DFT results

* monoclinic VCu2SeO3 (space group Cm): OFR2 net magnetization 0.14 μ_B/atom
* orthorhombic PtNO2F6 (space group Cmmm), P = 8 GPa: rev-vdW-DF2 net magnetization 0.10 μ_B/atom
* orthorhombic Cu3Ni2Co2 (space group Imm2): r2SCAN net magnetization 0.71 μ_B/atom
* monoclinic Ni4PdCo (space group Pm): PBEsol net magnetization 0.78 μ_B/atom
* Ca2MnS3 (space group C2/m), at 4 GPa: HSE06 net magnetization 0.00 μ_B/atom
* Ruddlesden–Popper V2Sr3O7: HSE06 net magnetization 0.17 μ_B/atom
* monoclinic MnCuSrGe2 (space group C2): r2SCAN (remark: not the ground state) net magnetization 0.80 μ_B/atom
* tetragonal NiBa2P2 (space group I4/mmm), P = 3 GPa: SCAN+rVV10 net magnetization 0.39 μ_B/atom
* tetragonal CrAgTeF2 (space group P4/mmm), all spins aligned parallel: r²SCAN-L net magnetization 0.66 μ_B/atom
* tetragonal Ni6FeW (space group P4/mmm), P = 10 GPa: r2SCAN net magnetization 0.68 μ_B/atom
* monoclinic Ni3Fe7 (space group C2/m), +2% [001] uniaxial strain: BEEF-vdW net magnetization 1.91 μ_B/atom; vs lab value: unstrained Fe0.7Ni0.3 (alloy, fcc, Fm-3m): saturation moment per atom 1.16 μB (powder, 5 K, 5 μm single-crystal particles, magnetization curve extrapolation)
* rhombohedral Co3MnHf2 (space group R-3m), -1% (0001) biaxial strain: PBEsol net magnetization 0.38 μ_B/atom
* cubic Co2Pt (space group Fd-3m), UUDD spin arrangement: PBEsol net magnetization 0.00 μ_B/atom
* trigonal TiMo2Se6 (space group P-31m), constrained to the Zr2TiSe6 lattice: LDA net magnetization 0.05 μ_B/atom
* Na2MoOCl5 (space group I4mm): LAK net magnetization 0.11 μ_B/atom
* orthorhombic Sn2Cu3Co3 (space group Amm2): WC net magnetization 0.22 μ_B/atom
* tetragonal PdCoFe2 (space group I4/mmm), constrained to the Fe2CoNi lattice: WC net magnetization 1.55 μ_B/atom
* orthorhombic GdBaGe2 (space group Cmcm): HSE12s net magnetization 1.96 μ_B/atom
* triclinic Ni3As2O8 (space group P-1): r2SCAN (remark: doubtful: two programs disagree under PBEsol) net magnetization 0.31 μ_B/atom
* rhombohedral InTiSc2O6 (space group R3): PBEsol net magnetization 0.10 μ_B/atom
* RuPd8 (space group I4/mmm): MS1 net magnetization 0.59 μ_B/atom
* orthorhombic Ni2MgO4 (space group Cmcm), constrained to the MgTi2O4 lattice: HSE06 net magnetization 0.29 μ_B/atom
* CrAl (space group Fd-3m), +1.5% biaxial strain in the (110) plane: PBEsol net magnetization 0.00 μ_B/atom
* tetragonal Pd3Co (space group I4/mmm): r2SCAN net magnetization 0.74 μ_B/atom; vs lab value: Pd3Co (phase not stated): saturation moment per atom 0.85 μB (extrapolated to 0 K and infinite field, magnetic induction)
* trigonal Ir2Fe (space group P-3m1), ++− spin pattern: r2SCAN (remark: doubtful: the run may have ended in a false, metastable or unconverged electronic or spin state) net magnetization 0.00 μ_B/atom
* tetragonal U4Te3O4 (space group I4/mmm), +4.5% [001] uniaxial strain: HSE06 net magnetization 0.91 μ_B/atom
* orthorhombic Ni3Pd3Fe2 (space group Pmmm), -2% (001) biaxial strain: r²SCAN+rVV10 net magnetization 1.24 μ_B/atom
* HfVSn2S8 (space group P3m1), spins alternating (0001) planes: r²SCAN+D3(BJ) net magnetization 0.00 μ_B/atom
* hexagonal Fe3W2Si (space group P63/mmc), all spins aligned parallel: PBEsol+SOC net magnetization 0.72 μ_B/atom
* trigonal Al2CuCo3 (space group P3m1), P = 6 GPa: v2-sregTM net magnetization 0.64 μ_B/atom
* tetragonal ZnAuNi2 (space group P4/mmm): LDA (VWN) net magnetization 0.00 μ_B/atom
* hexagonal GaFeU (space group P-62m), +0.8% [0001] uniaxial strain: PBEsol net magnetization 0.17 μ_B/atom